Simulation summary

According to DFT (r2SCAN), the (22-1) surface of Ag8In7TcTe8Se8 [C2, No. 5] has a surface energy σ of 0.32 J m-2.

At the DFT (r2SCAN) level, the (10-10) surface of CaNi3 [R-3m, No. 166] shows a surface energy σ of 1.52 J m-2.

According to DFT (r2SCAN), the (101) surface of CaPdSn [Pnma, No. 62] has a surface energy σ of 0.76 J m-2.

At the r2SCAN+rVV10 level, the (001) surface of AgHg2GaTe4 [I-42m] (another cut) shows a surface energy σ of 0.65 J m-2.

According to r2SCAN+rVV10, the (31-2) surface of Ca2AgZn3 [Cm, No. 8] has a surface energy σ of 0.99 J m-2.

According to DFT (r2SCAN), the (110) surface of Al31Bi [Pm-3m, No. 221] has a surface energy σ of 0.84 J m-2.

At the DFT (r2SCAN) level, the (213) surface of CaCrO4 [I4_1/a, No. 88] (no spin) shows a surface energy σ of 0.47 J m-2.

According to DFT (r2SCAN), the (02-21) surface of MnZrO3 [R3c, No. 161] has a surface energy σ of 1.55 J m-2.

According to DFT (r2SCAN), the (013) surface of Lu7Ru2S2 [Imm2] has a surface energy σ of 0.99 J m-2.

According to DFT (r2SCAN), the (0001) surface of VB [R-3m] has a surface energy σ of 2.90 J m-2.

At the r2SCAN+U+rVV10 level, the (001) surface of tetragonal TiSnO3 [P4mm] (remark: may be polar) shows a surface energy σ of 0.74 J m-2.

At the DFT (r2SCAN) level, the (11-20) surface of Sc2Ni3Ir [R-3m] (no spin) shows a surface energy σ of 2.17 J m-2.